Crystal	Space group	Case	Theory	Remark	Result	experiment
(11-20)-oriented AgCuAl<sub>3</sub> surface	P3m1	6.4 Å film	GGA-PBE	doubtful	density of states within about 0.2 eV of the Fermi energy 0.293 states/eV per atom	-
rock-salt HfN	Fm-3m	(001) surface, 9.0 Å film	WC	-	density of states within about 0.2 eV of the Fermi energy 0.420 states/eV per atom	-
hcp Co	P63/mmc	-	GGA-PBE	-	density of states within about 0.2 eV of the Fermi energy 0.894 states/eV per atom; electron spin polarization in an energy window around E<sub>F</sub> -66.06 %; largest atomic spin magnetic moment 1.700 Bohr magnetons	ordered moment 1.72 μB (for Co, 0 K, neutron diffraction)
MgAl<sub>2</sub>	Cmcm	-	GGA-PBE	-	density of states within about 0.2 eV of the Fermi energy 0.415 states/eV per atom	-